Calculated properties

crystal & functional & remark & interface separation energy [J/m2] & adhesion energy W_ad (capped at twice the metal's surface energy) [J/m2] & contact angle [degrees] \\
\hline
Mo(110)/Si-terminated W5Si3(110) (W5Si3 structure) & r2SCAN+rVV10 & this method failed its lab check & 4.26 & 4.26 & 75 \\